First-principles data

Sc$_8$FeRu$_3$Pd$_4$ (I4/mmm) by WC (remark: doubtful) -> density of states within about 0.4 eV of the Fermi level 0.390 states/eV per atom
CrNi$_5$ (P$\bar{6}$2m), Pd substituting for Ni (Pd$_\text{Ni}$) (next to 3 Cr and 9 Ni), 1 in 30 by r2SCAN+rVV10 -> density of states within about 0.4 eV of the Fermi level 1.196 states/eV per atom, spin polarisation near the Fermi level -21.27 %, net spin moment of the cell 33.55 μB, largest spin moment on one atom 2.496 μB
Bi2Te3-type In2Te3 (R-3m), Nb substituting for In, 1 in 14 by optB88-vdW -> density of states within about 0.4 eV of the Fermi level 0.322 states/eV per atom
YAgAl (P31m), Pb substituting for Ag (Pb$_\text{Ag}$) (next to 6 Al and 3 Y), 1 in 9 by HSEsol -> density of states within about 0.4 eV of the Fermi level 0.361 states/eV per atom
Heusler HfCo$_2$Sn (Fm$\bar{3}$m), Fe substituting for Co (Fe$_\text{Co}$), 1 in 16 by r²SCAN -> density of states within about 0.4 eV of the Fermi level 0.303 states/eV per atom, spin polarisation near the Fermi level 40.39 %, net spin moment of the cell 15.01 μB, largest spin moment on one atom 1.276 μB
GeSi3C3Sn (Amm2), As substituting for C (4-fold site), 1 in 12 by HSE12 -> density of states within about 0.4 eV of the Fermi level 0.066 states/eV per atom
CrPd$_3$Au$_2$ (P2/m), Fe substituting for Cr (Fe$_\text{Cr}$), 1 in 4 by HSE06 -> density of states within about 0.4 eV of the Fermi level 0.321 states/eV per atom, spin polarisation near the Fermi level -18.63 %, net spin moment of the cell 0.157 μB, largest spin moment on one atom 3.729 μB
Sr$_2$Ca$_2$Pt$_2$Pd (R3m) by r²SCAN -> density of states within about 0.4 eV of the Fermi level 0.305 states/eV per atom, shear modulus (Hill average) 21.29 GPa, Young's modulus (Hill average) 55.92 GPa, energy of mixing from Ca4Pt2Pd and Sr4Pt2Pd in the R-3m structure 23.84 meV/atom, Poisson's ratio (Hill average) 0.313, longitudinal speed of sound in a polycrystal 3.388 km/s